First-principles data

LAK on r2SCAN geometries predicts that an O atom (bonded to 2 In, 1 Ga and 1 Zn; 3.49 Å from the defect) at interstitial H (charge +1; as a hydroxyl; nearest metals Ga at 2.5 Å, Zn at 2.6 Å, Zn at 2.7 Å, In at 2.7 Å and Zn at 3.1 Å) in amorphous InGaZnO4 (remark: such values missed their lab check; a learned potential made the glass) has a quadrupole coupling C_Q of ¹⁷O of 4.12 MHz.